First-principles data

La2Fe3IrGe4 in #115 by r2SCAN → net moment 0.00 μB/atom
Al5O8 in #186 by r2SCAN → net moment 0.08 μB/atom
Sr4CuRu3O12 in #229 by r2SCAN → net moment 0.00 μB/atom
LaCoRhAs2 in #129 by r2SCAN → net moment 0.00 μB/atom